formula & space group & system & theory & remark & result \\
\hline
TaNiSi & F$\bar{4}$3m & under biaxial strain of -2% in the (001) plane & DFT (PBEsol) & - & DOS within ~0.2 eV of E$_F$ 0.716 states/eV per atom; average Fermi velocity 3.906 10⁵ m/s; direction-averaged ω$_p$ 4.779 eV; bare in-plane plasma frequency ω$_p$,ab 4.889 eV; ħω_p,c 4.551 eV; direction-averaged resistivity scaling figure of merit (ρ$_{0λ}$) 9.196 10⁻¹⁶ Ω m² \\
Ta$_3$S$_2$ & I4/mmm & - & rVV10 & - & DOS within ~0.2 eV of E$_F$ 0.462 states/eV per atom; modulus of rigidity (Hill average) 53.38 GPa; E$_{Hill}$ 130.8 GPa; C$_{11}$ 300.6 GPa; C$_{12}$ 99.18 GPa; C$_{13}$ 20.88 GPa \\
HfPd & P4/nmm & - & PBEsol+SOC & - & DOS within ~0.2 eV of E$_F$ 0.811 states/eV per atom \\
Nb$_3$IrNi$_2$ & P4/mmm & in the Nb$_3$IrPt$_2$ lattice & DFT (PBEsol) & - & DOS within ~0.2 eV of E$_F$ 1.020 states/eV per atom \\
HfNb2TaN4 & P3m1 & - & HSE06 hybrid DFT & - & DOS within ~0.2 eV of E$_F$ 0.152 states/eV per atom \\
YZrF6 & Fm-3m & - & SCAN & - & DOS within ~0.2 eV of E$_F$ 0.995 states/eV per atom \\
ordered Ta$_{0.5}$Nb$_{2.5}$In & I4/mmm & - & LDA (VWN) & - & DOS within ~0.2 eV of E$_F$ 0.616 states/eV per atom \\
ZrCdGa2 & P4/mmm & at 1.5 GPa & HISS & - & DOS within ~0.2 eV of E$_F$ 0.251 states/eV per atom; average Fermi velocity 9.141 10⁵ m/s \\
Li$_7$Zn & Fm$\bar{3}$m & - & HSE06 hybrid DFT & - & DOS within ~0.2 eV of E$_F$ 0.430 states/eV per atom \\
Ba2VO4 & I4/mmm & +3% biaxial strain in the (100) plane & DFT (PBEsol) & - & DOS within ~0.2 eV of E$_F$ 0.418 states/eV per atom; spin polarization around the Fermi energy 84.18 %; largest on-site spin moment 0.619 μB; energy difference ΔE with respect to the unstrained lattice 14.90 meV/atom; average in-plane stress (tensile positive) 5.025 GPa \\
YCuZn & Cmcm & on the lattice of YPdZn & HSE06 hybrid DFT & - & DOS within ~0.2 eV of E$_F$ 0.506 states/eV per atom \\
Sm$_3$CoSn & Pm$\bar{3}$m & in the La$_3$CoSn lattice & r2SCAN meta-GGA & doubtful & DOS within ~0.2 eV of E$_F$ 1.806 states/eV per atom; spin polarization around the Fermi energy 90.02 %; largest on-site spin moment 5.523 μB \\